PBEsol ΔSCF on r2SCAN+rVV10 geometries gives a Hf atom (in Cl3Hf; bonded to 3 Cl, and to O of the surface) of reacted HfCl4 (split into Cl3Hf (on O) and Cl (on Si)) on CH3-functionalized a-SiO2 with 4.1 Si-CH3 sites per nm² (surface coverage 0.69 nm⁻²) (remark: not checked against measurements; one small patch, and a learned potential made the glass; other products may be lower; less sure for a transition metal in a compound) a Hf 4f7/2 binding energy shift relative to Hf bonded to 4 Cl in gas-phase HfCl4 of -1.53 eV.
CCSD(T)//ωB97X-D3(BJ) predicts that the gas-phase dissociative ionization e⁻ + C2H3Cl → CH2CCl + H⁺ + 2 e⁻ (parent molecule: chloroethylene) has a 0 K thermochemical threshold energy of 18.22 eV.
r2SCAN predicts that wurtzite AlN with Lu on 4.17% of the cation sites (stress-free, one quasi-random Al46Lu2N48 cell, single domain) (remark: not checked against measurements) has a piezoelectric coefficient e33 of 1.53 C/m², a piezoelectric coefficient e31 of -0.59 C/m², a piezoelectric coefficient e15 of -0.31 C/m² and a piezoelectric modulus e31,f of a laterally clamped film of -1.07 C/m².
harmonic transition-state theory on optB88-vdW//rev-vdW-DF2 predicts that Al(CH3)F* dissociation to Al(CH3)* + F* at the (111) surface of rhodium (remark: the same calculation in rev-vdW-DF2 missed its lab check on barriers) has a lg(k_fwd/s⁻¹) at 200 °C of -1.5, a lg(k_fwd/s⁻¹) at 300 °C of 1.2, a lg(k_fwd/s⁻¹) at 400 °C of 3.0 and a common logarithm of the rate constant of the back reaction in s⁻¹ per site, at 300 °C and unit coverages of 12.3.
PBEsol on HSE06 geometries gives the Sn_Hf defect in monoclinic HfO2 [P21/c] (charge -1, spin 1/2, about C1 symmetry, nucleus: Sn with 6 O at 2.06 to 2.37 Å, part of the defect and with the most spin) (remark: this charge is never the stable one; the isotropic part lacks core polarization) an isotropic ¹¹⁹Sn hyperfine coupling constant A_iso of -22808 MHz and a ¹¹⁹Sn dipolar hyperfine coupling T (A∥ = a_iso + 2T) of -57.6 MHz.
transition-state theory with Eckart tunneling on ωB97M-V//ωB97X-D3(BJ) predicts that the gas-phase reaction MoO2Br2 + SiF(OSiH3)3 → MoO2BrF + SiBr(OSiH3)3 (second reactant: a molecular model of a fluoride; surface modeled: silica) (remark: not checked against measurements) has a decadic logarithm of the fraction of reactive collisions in the infinite-pressure limit at 100 °C of -22.3, a decadic logarithm of the fraction of reactive collisions in the infinite-pressure limit at 200 °C of -19.1, a decadic logarithm of the fraction of reactive collisions in the infinite-pressure limit at 300 °C of -17.0 and a decadic logarithm of the fraction of reactive collisions in the infinite-pressure limit at 400 °C of -15.5.
HSE06-D3(BJ)//r2SCAN+rVV10 with a CCSD(T) cluster correction predicts that the reaction N-SiH2I* + H → N-SiH2* + HI (ligand's removal by a hydrogen atom; following N-H* + SiH2I2 → N-SiH2I* + HI; the grafted Si is bonded to one NH of the surface) on β-Si3N4(0001) slab with 6.0 NH2 and 6.0 NH surface sites per nm² (1.50 nm² surface cell) (remark: not checked against measurements; the saddle may be that of another motion) has an energy barrier relative to the adsorbed reactants of 0.13 eV, a TS energy relative to isolated reactants of 0.08 eV, a ΔE‡_rev (adsorbed products → TS) of 0.07 eV and an effective barrier with desorption included (largest climb from any state to a later one along the reaction path) of 0.40 eV.
optB88-vdW//rev-vdW-DF2 gives the reaction SiI4* → SiI3* + I* on Si-terminated TiSi(210) (axes b < c < a) (remark: the same calculation in rev-vdW-DF2 missed its lab check; it probably has a faster way to split) a transition-state energy referenced to the vapor-phase reactant of -2.90 eV.
r2SCAN+rVV10 predicts that the reaction HfCp2Me2 → Hf(C5H5)2Me* + Me* (HfCp2Me2 = bis(cyclopentadienyl)dimethylhafnium) at a full inhibitor layer of trimethoxy(propyl)silane (bound by Si(nPr)(OMe)3 → SiC5H13O2* + CH2O* + ½ H2; 2.0 per nm²) on clean W(110) (1.48 nm² surface unit cell) (remark: an unconfirmed saddle; the inhibitors move aside, over an unknown barrier) has a r‡(Hf–C) for the reacting atoms of 3.12 Å and a r‡(C–W) for the reacting atoms of 3.95 Å.
r2SCAN+rVV10 gives polar orthorhombic (Pca21) HfO2 with Sr on 3.12% of the cation sites and compensating vacancies on 1.56% of the O sites ((001) film at 0% biaxial strain, one quasi-random Hf31SrO63 cell, uniform polarization reversal with the polar and spacer layers swapping roles) (remark: not checked against measurements) an energy of the switched state relative to the initial state, with the dopant sites unchanged of 21.9 meV per formula unit and a P_sp (half the switching charge along c) of 49.7 μC/cm2.
rev-vdW-DF2 gives SiBr2Cl adsorbed on Si-terminated Mo5Si3(110) a d_min(Cl–Mo), adsorbate Cl to surface Mo of 2.63 Å, a d_min(Si–Mo), adsorbate Si to surface Mo of 2.47 Å, an internal Cl-Si bond length of the adsorbate of 2.18 Å and an internal Si-Br bond length of the adsorbate of 2.28 Å.
transition-state theory on HSE06-D3(BJ)//r2SCAN+rVV10 gives the reaction O-H* + Ru(tmm)(CO)3 → O-Ru(CO)3(tmm·H)* (Ru(tmm)(CO)3 = tricarbonyl(trimethylenemethane)ruthenium) at a full inhibitor layer of acetylacetone (enol) (bound by Hacac + OH* → C5H7O2* + H2O; 3.6 per nm²) on amorphous Al2O3 with 7.2 OH per nm² (1.11 nm² cell, gas at 10 Pa) (remark: not checked against measurements; a higher saddle may lie on the way; a surface atom is drawn up, over an unknown barrier; an unconfirmed saddle; one patch of a glass that a learned potential made; the slab has a lower form; with estimated vibrations) a log10 of the rate constant from the adsorbed state in s⁻¹ at 250 °C of -14.9.
LAK on r2SCAN geometries predicts that Si3Ge (P-4m2) with N on 2.08% of the Si sites (7.5×10²⁰ cm⁻³) (ordered alloy, periodic array of neutral dopants, site beside 4 Si, at the undoped r2SCAN lattice, site symmetry m, no spin-orbit coupling) (remark: not checked against measurements; other states lie between the host-like edges) has a calculated change in the gap between the host-like VBM and CBM on doping of 0.051 eV.
scalar-relativistic r2SCAN predicts that an isolated pair of neutral Ta atoms (lowest electronic state found) has an energy of the next electron configuration found above the lowest at 2 Å separation of 0.31 eV.
TASK on r2SCAN geometries gives monoclinic β-Ga2O3 (C2/m) with 2.78% of the O atoms replaced by Cl (1.6×10²¹ cm⁻³) (periodic supercell, dopant charge state q = 0, site next to 3 Ga (1 on tetrahedral sites), undoped r2SCAN cell parameters, site point group m, SOC not included) (remark: the same calculation in HSE06 missed its lab check) a Burstein–Moss shift ΔE_BM (undoped host, rigid bands, same electron concentration) of 1.293 eV, an optical mass for the same number of electrons added to the frozen bands of the undoped host of 0.492 m_e and an unscreened plasma frequency ħω_p (rigid-band model of the undoped host, same electron density) of 2.11 eV.
PBE0-D3(BJ)//ωB97X-D3(BJ) gives the gas-phase ion-pair formation e⁻ + tmeda → (CH3)2NCH2CH2N(CH2)CH3⁺ + H⁻ + e⁻ (parent molecule: tetramethylethylenediamine) (remark: not checked against measurements) a 0 K thermochemical threshold energy of 8.30 eV.
harmonic transition-state theory on r2SCAN+rVV10//rev-vdW-DF2 gives splitting of chemisorbed SiClOH into adsorbed SiOH and a chlorine adatom on Si-terminated MoSi2(112) with the tetragonal structure (remark: the same calculation in rev-vdW-DF2 missed its lab check on barriers) a lg(k_fwd/s⁻¹) at 200 °C of 8.8, a lg(k_fwd/s⁻¹) at 300 °C of 9.5 and a lg(k_fwd/s⁻¹) at 400 °C of 10.1.
B3LYP-D4/C-PCM gives the third TS of OH⁻-induced Si–N bond scission in aqueous Si(NH2)(OH)2-N(SiH3)2 (a molecular model of silicon nitride) (3 further explicit waters, etchant at 1 mol/L, associative path; at this point: H transfer) a length of the Si–N bond to the leaving group of 1.780 Å and an imaginary frequency magnitude of 835 cm^-1.
unimolecular rate theory on ωB97M(2)//PBE0-D3(BJ) gives gaseous AlCl (10 Pa mixed with 100 Pa of N2) (remark: the same calculation in ωB97M-V missed its lab check on main-group rates) a log₁₀ k_uni,tot (s⁻¹), upper bound for one-step decomposition at T = 100 °C of -63.6, a log₁₀ k_uni,tot (s⁻¹), upper bound for one-step decomposition at T = 200 °C of -48.7, a log₁₀ k_uni,tot (s⁻¹), upper bound for one-step decomposition at T = 300 °C of -39.1 and a log₁₀ k_uni,tot (s⁻¹), upper bound for one-step decomposition at T = 400 °C of -32.3.
LAK gives Nb7P4 [C2/m] (relaxed using the r2SCAN functional, b the shortest axis and a the longest) a ratio λ/⟨σ⟩ of mean free path to direction-averaged conductivity (constant λ) of 21.3 ×10⁻¹⁶ Ω m².
r2SCAN-D4//PBE0-D3(BJ) predicts that the gas-phase reaction TeH(NHtBu) → TeH + NHtBu (remark: not checked against measurements; spin-orbit coupling is treated only roughly) has a bond dissociation enthalpy at 298 K of 174.7 kJ mol⁻¹.
r2SCAN with half a core hole gives an O atom (neighbours Ga at 1.81 Å (which has 4 O), Ga at 1.85 Å (4 O), Zn at 2.08 Å (4 O)) in amorphous InGaZnO4 (defect-free, quenched sample 5, 1 eV broadening, energy scale calibrated to ZnO's measured peak) (remark: such values missed their lab check; a learned potential made the glass) a photon energy at which the O K-edge absorption cross section first reaches 0.25 Mb of 532.77 eV, an E_centroid (O K-edge XAS, 528–548 eV) of 538.89 eV and an oxygen K-shell absorption peak energy E_p (only peak) of 537.4 eV.
B2GP-PLYP-D3(BJ)//ωB97X-D3(BJ) predicts that the reaction SnHBr(g) + e⁻ → SnBr⁺(g) + H(g) + 2e⁻ (remark: not checked against measurements) has a 0 K thermochemical threshold energy of 9.45 eV.
r2SCAN gives W on Al's site in wurtzite AlN [P63mc] (charge +3) an off-center displacement of W of 0.06 Å.